Calculated properties

model structure 3 for the SiO2-on-Si(001) system, regular Si-Si bond with added S (charge 0; 1.5 Å into the Si from the interface; nearest its centre are S at 0.8 Å, Si at 1.8 Å and Si at 1.8 Å) in a stack by PBEsol on HSE06 geometries (remark: atoms' shifts narrowly missed their lab check; one small model of the interface) → initial-state Si 2p binding-energy shift caused by the defect (one atom 3.5 Å from the defect's centre) 0.41 eV, initial-state Si 2p binding-energy shift caused by the defect (one atom 3.6 Å from the defect's centre, the lower in value of 2 sorts there) -0.39 eV, initial-state Si 2p binding-energy shift caused by the defect (one atom 3.6 Å from the defect's centre, the higher in value of 2 sorts there) 0.30 eV, initial-state Si 2p binding-energy shift caused by the defect (mean over 4 atoms 3.7 Å from the defect's centre) 0.16 eV, initial-state O 1s binding-energy shift caused by the defect (one atom 3.8 Å from the defect's centre) 0.18 eV, initial-state Si 2p binding-energy shift caused by the defect (one atom 3.9 Å from the defect's centre) 0.16 eV